Simulation summary

Within r2SCAN, hexagonal ordered Mg0.5Zn0.5Au (P6_3/mmc, no. 194) is found to have an average net Bader charge per Mg atom of 1.63 e, an average net Bader charge per Au atom of -1.05 e and an average net Bader charge per Zn atom of 0.48 e. Ca3Zn9In2 (Immm) was studied in r2SCAN, where its average net Bader charge per Ca atom equals 1.37 e, its average net Bader charge per Zn atom equals -0.40 e and its average net Bader charge per In atom equals -0.23 e. Within r2SCAN, GaAlGe (F-43m) is found to have an average net Bader charge per Ga atom of -0.31 e, an average net Bader charge per Al atom of 1.31 e and an average net Bader charge per Ge atom of -1.00 e. monoclinic Sr3CaZn intermetallic (C2/m, no. 12) was studied in r2SCAN, where its average net Bader charge per Sr atom equals 0.84 e, its average net Bader charge per Ca atom equals -1.10 e and its average net Bader charge per Zn atom equals -1.41 e. rhombohedral GeLa8S3Se4 (R-3m, no. 166) was studied in r2SCAN+rVV10, where its average net Bader charge per La atom equals 1.57 e, its average net Bader charge per Ge atom equals -1.94 e, its average net Bader charge per Se atom equals -1.46 e and its average net Bader charge per S atom equals -1.59 e. Within r2SCAN, orthorhombic GeS (P2_12_12_1, no. 19) is found to have an average net Bader charge per Ge atom of 0.87 e and an average net Bader charge per S atom of -0.87 e. Within r2SCAN, monoclinic yttrium iridium silicide Y3Ir2Si4 (C2/m, no. 12) is found to have an average net Bader charge per Y atom of 1.79 e, an average net Bader charge per Ir atom of -2.52 e and an average net Bader charge per Si atom of -0.08 e. trigonal CaYPt2Ga2 intermetallic (P-3m1, no. 164) was studied in r2SCAN, where its average net Bader charge per Ca atom equals 1.44 e, its average net Bader charge per Y atom equals 1.79 e, its average net Bader charge per Pt atom equals -1.67 e and its average net Bader charge per Ga atom equals 0.06 e. Within r2SCAN+rVV10, tetragonal actinium copper chloride AcCuCl4 (I4_1/a, no. 88) is found to have an average net Bader charge per Cu atom of 0.69 e, an average net Bader charge per Ac atom of 2.26 e and an average net Bader charge per Cl atom of -0.74 e. monoclinic indium sulfide In2S5 (Cc, no. 9) was studied in r2SCAN+rVV10, where its average net Bader charge per In atom equals 1.33 e and its average net Bader charge per S atom equals -0.53 e. Au2CuAl (P4/mmm) was studied in r2SCAN, where its average net Bader charge per Au atom equals -1.10 e, its average net Bader charge per Cu atom equals 0.33 e and its average net Bader charge per Al atom equals 1.87 e. tetragonal TiCuIn2 intermetallic (P4/mmm, no. 123) was studied in r2SCAN, where its average net Bader charge per Ti atom equals 1.14 e, its average net Bader charge per Cu atom equals -0.46 e and its average net Bader charge per In atom equals -0.34 e. monoclinic ScTaIr2 intermetallic (Pm, no. 6) was studied in r2SCAN, where its average net Bader charge per Sc atom equals 1.60 e, its average net Bader charge per Ta atom equals 1.43 e and its average net Bader charge per Ir atom equals -1.52 e. triclinic C8H8O3 (P-1, no. 2) was studied in r2SCAN+rVV10, where its average net Bader charge per C atom equals 0.26 e, its average net Bader charge per H atom equals 0.20 e and its average net Bader charge per O atom equals -1.23 e. monoclinic palladium gold arsenide Pd4AuAs (C2/m, no. 12) was studied in r2SCAN, where its average net Bader charge per Pd atom equals -0.03 e, its average net Bader charge per Au atom equals -0.17 e and its average net Bader charge per As atom equals 0.28 e. tetragonal CrAu6Zn intermetallic (P4/mmm, no. 123) was studied in r2SCAN, where its average net Bader charge per Cr atom equals 1.00 e, its average net Bader charge per Au atom equals -0.28 e and its average net Bader charge per Zn atom equals 0.69 e. Co2Pd2Pt5 (P-1) was studied in r2SCAN, where its average net Bader charge per Co atom equals 0.69 e, its average net Bader charge per Pd atom equals 0.02 e and its average net Bader charge per Pt atom equals -0.28 e. monoclinic strontium magnesium tungsten oxide Sr2MgWO6 (P2_1/c, no. 14) was studied in r2SCAN, where its average net Bader charge per Sr atom equals 1.64 e, its average net Bader charge per Mg atom equals 1.76 e, its average net Bader charge per W atom equals 3.13 e and its average net Bader charge per O atom equals -1.36 e. Within r2SCAN, orthorhombic Zr2Pt intermetallic (Pnma, no. 62) is found to have an average net Bader charge per Zr atom of 1.44 e and an average net Bader charge per Pt atom of -2.89 e. Within r2SCAN, orthorhombic yttrium scandium selenide YScSe3 (Pnma, no. 62) is found to have an average net Bader charge per Y atom of 1.99 e, an average net Bader charge per Sc atom of 1.80 e and an average net Bader charge per Se atom of -1.26 e. hexagonal ordered Mg0.75Cd0.25 (P6_3/mmc, no. 194) was studied in r2SCAN, where its average net Bader charge per Mg atom equals 1.21 e and its average net Bader charge per Cd atom equals -3.63 e. Within r2SCAN, La2RhIr3P4 (P-4m2) is found to have an average net Bader charge per La atom of 1.60 e, an average net Bader charge per Rh atom of -0.23 e, an average net Bader charge per Ir atom of -0.62 e and an average net Bader charge per P atom of -0.28 e. Within r2SCAN, tetragonal nickel gallium silicide Ni6GaSi (P4/mmm, no. 123) is found to have an average net Bader charge per Ni atom of -0.15 e, an average net Bader charge per Ga atom of 0.46 e and an average net Bader charge per Si atom of 0.47 e. Within r2SCAN+U, triclinic copper manganese oxide Cu7Mn11O24 (P1, no. 1) is found to have an average net Bader charge per Cu atom of 0.96 e, an average net Bader charge per Mn atom of 1.89 e and an average net Bader charge per O atom of -1.14 e.